Simulation summary

According to r2SCAN+rVV10, Cu4In5LiMg10Te20 (I-4) has a mean atomic volume of 31.9 Å3/atom.
At the revTPSS level, Hf3Ga2B4 (P-3m1) shows a mean atomic volume of 12.8 Å3/atom.